InGaN2 (space group Pmc21); DFT (PBEsol); formation energy -0.3 eV/atom
Al3PAs2 (space group P63mc), uniaxial strain ε = -3% along [1-100]; DFT (r2SCAN); lowest optical phonon at the zone centre (negative if imaginary) 47.15 cm⁻¹; mean lattice thermal conductivity at 300 K 53.84 W/(m K); lattice thermal conductivity across the c axis at 300 K 61.15 W/(m K); lattice thermal conductivity along the c axis at 300 K 39.22 W/(m K); mean lattice thermal conductivity at 300 K with a single isotope of each element 53.84 W/(m K)
Sn2GeSi9 (space group P3m1), uniaxial strain ε = +1.2% along [0001]; SevenNet-l3i5 (machine-learned potential); energy relative to the unstrained cell 1.019 meV/atom; uniaxial stress, positive in tension 1.177 GPa
Ti4N (space group Pm-3m); DFT (PBEsol); Poisson's ratio (Hill average) 0.275; longitudinal speed of sound in a polycrystal 7.707 km/s; transverse speed of sound in a polycrystal 4.296 km/s; elastic Debye temperature 591.0 K